DFT results

N diffusion along the Σ7 (0001) twist grain boundary in hcp Ru; r2SCAN (remark: this method missed its lab check); segregation energy relative to the most stable site in bulk Ru (negative = favourable) -1.50 eV